{"compound": "Hg3 Mg1 Se2 Te2", "space_group": "Cmm2, No. 35", "method": "HSE06", "computed band gap [eV]": 0.6}
{"compound": "Ag3 Ga1", "space_group": "Pm3̄m, No. 221", "method": "r2SCAN", "density of states within about 0.2 eV of the Fermi level [states/eV per atom]": 0.310, "mean Fermi velocity [10⁵ m/s]": 11.59, "shear modulus (Hill average) [GPa]": 22.50, "Young's modulus (Hill average) [GPa]": 62.67, "elastic constant C11 [GPa]": 109.7, "elastic constant C12 [GPa]": 91.57}
{"compound": "indium phosphate (InPO₄)", "space_group": "I4̄, No. 82", "expt.": "InPO4 (orthorhombic, Cmcm): refractive index 1.623 (greatest principal value)", "method": "PBEsol", "lowest optical phonon at the zone centre (negative if imaginary) [cm⁻¹]": 99.01, "mean electronic relative permittivity": 2.542, "long-wavelength refractive index (mean over directions)": 1.594, "birefringence (extraordinary less ordinary index)": 0.014}
{"compound": "Au5 Sr1", "space_group": "F4̄3m, No. 216", "method": "HSE06", "remark": "without LO-TO splitting", "top optical phonon [cm⁻¹]": 196}
{"compound": "Al1 As3 Ga1 In1", "space_group": "P3m1, No. 156", "system": "+3% [0001] uniaxial strain", "method": "HSE06", "computed smallest direct gap [eV]": 0.814}
{"compound": "NaAg3HfS4", "space_group": "P-43m", "system": "+3.38% shear strain between [001] and [110]", "method": "r2SCAN", "computed smallest direct gap [eV]": 2.175}
{"compound": "Br4 In1 K1 Rb2", "space_group": "P2/m, No. 10", "system": "+1% [001] uniaxial strain", "method": "HSE06", "computed band gap [eV]": 3.9}
{"compound": "Cs1 K1 Na2 S2", "space_group": "P4mm, No. 99", "method": "PBEsol", "lowest optical phonon at the zone centre (negative if imaginary) [cm⁻¹]": 71.19, "mean electronic relative permittivity": 3.820, "mean lattice thermal conductivity at 300 K [W/(m K)]": 0.832, "lattice thermal conductivity across the c axis at 300 K [W/(m K)]": 1.002, "lattice thermal conductivity along the c axis at 300 K [W/(m K)]": 0.491, "mean lattice thermal conductivity at 300 K with a single isotope of each element [W/(m K)]": 0.832}
{"compound": "La3 Sn1 Zn2", "space_group": "P4/mmm, No. 123", "method": "HSE06", "computed band gap [eV]": 0.0}
{"compound": "F1 Ge1 H6 N1", "space_group": "R3m, No. 160", "method": "r²SCAN+D3(BJ)+SOC", "volume [Å³ per atom]": 10}
{"compound": "TaVWRu", "space_group": "P4mm", "method": "r2SCAN", "lattice constant a [Å]": 3.112, "lattice constant c [Å]": 6.251, "density [g/cm³]": 14.18, "mean distance to the nearest neighbour [Å]": 2.667, "shortest distance from W to its first shell of neighbours [Å]": 2.634, "longest distance from W to its first shell of neighbours [Å]": 3.252}
{"compound": "MgSiN2", "space_group": "P3m1", "method": "RPA@r²SCAN", "energy of formation [eV per atom]": -1.0}